DFT results

crystal, space group, theory, remark, formation energy per atom [eV/atom]
AlGaB₂Sb₄, No. 38, SevenNet-l3i5 (machine-learned potential), -, 0.23
GaInPAs, No. 160, PBEsol, -, -0.24
NaK₂H₂F, No. 63, r2SCAN+D4, -, -1.15
Sn₂Sc₆N, No. 164, BLYP, -, -0.76
InBi₂Se₄Cl, No. 12, r2SCAN, doubtful: it relaxed to a cell whose proportions differ from the given one's by over 8%, -0.64
antiperovskite InCo₃N, -, HSE06, -, 0.04
Hf3ZrS8, P-3m1, r2SCAN+D3(BJ), -, -1.89
ScRbGeBr₃Cl₃, No. 1, r2SCAN+D3(BJ), -, -1.83
NbBiO₄, No. 36, optB86b-vdW, doubtful: it includes the strain energy of another functional's geometry, -2.22
GaAl₄N₅, No. 71, PET-MAD-S 1.6 (machine-learned potential), -, -1.23
Li₅LaF₈, No. 119, SevenNet-l3i5 (machine-learned potential), -, -3.25
Hf₂ZrS₃Se₃, No. 156, r2SCAN+D3(BJ), -, -1.72
In3AsSb2, I-4m2, OFR2, -, -0.21
In₂ZnGeO₆, No. 148, vdW-DF, doubtful: it includes the strain energy of another functional's geometry, -1.45
ZnIr₂Ge, No. 123, r2SCAN-L, -, -0.15
V4ReCu3As4, I4mm, r2SCAN, -, -0.25
stannite-type SnHgCu₂Se₄, -, AM05, -, -0.22
YPd2Al, R-3m, PBEsol, -, -0.90
Sr₂SF₂, No. 139, SevenNet-l3i5+D3(BJ) (machine-learned potential), -, -3.28
Zn₂Ir₂La, No. 139, MACE-MPA-0 (machine-learned potential), -, -0.36
Ti4C2SiSn, P-6m2, PBEsol, -, -0.85
Cd₄S₂TeSe, No. 119, r2SCAN, -, -0.59
defect chalcopyrite Ga₂ZnSe₄, No. 82, r2SCAN, -, -0.77
BiSc3Te6, R3m, LDA, doubtful: it includes the strain energy of another functional's geometry, -0.94